Simulation summary

crystal, space group, system, theory, remark, result
β-Ga2O3, C2/m, "Si on Ga's site next to a vacancy of Ga, charge -1, spin 1/2, on the Ga site with 4 O at a mean 1.84 Å and the Ga site with 4 O at a mean 1.84 Å, about Cs symmetry, nucleus: Ga with 6 O at 1.91 to 2.12 Å, 2.01 Å from the atom with the most spin", HSE06 hybrid DFT, this charge is never the stable one, nuclear quadrupole coupling constant (NQCC) of gallium-69 11.4 MHz; EFG asymmetry parameter η 0.61; spin-up minus spin-down electron count in the atom's Voronoi cell -0.007 electrons; s-projected spin magnetization within the atom's PAW sphere -0.005 electrons; p-projected spin magnetization within the atom's PAW sphere -0.006 electrons; atomic d spin population ρd (PAW sphere) 0.001 electrons
hexagonal GaN, -, "Li-for-Ga substitution, charge +1, spin 3/2, about Cs symmetry, nucleus: Ga with 4 N at 1.92 to 1.96 Å, 3.84 Å from the atom with the most spin, mean of 3 alike", DD-PBE0 on HSE06 geometries, "a lower, rearranged state exists; the ground state is unsure", nuclear quadrupole coupling constant (NQCC) of gallium-69 -9.28 MHz; spin-up minus spin-down electron count in the atom's Voronoi cell -0.002 electrons
ZnGaInO4, No. 10, "W-for-In substitution paired with a Zn vacancy defect, Ga and Zn ordered in rows, charge +2, spin 1/2, on the In site with 6 O at a mean 2.19 Å, about C1 symmetry, nucleus: Ga with 4 O at 1.85 to 1.88 Å, 2.54 Å from the atom with the most spin", DD-PBE0 on HSE06 geometries, not fully relaxed, nuclear quadrupole coupling constant (NQCC) of gallium-69 13.8 MHz; spin-up minus spin-down electron count in the atom's Voronoi cell -0.004 electrons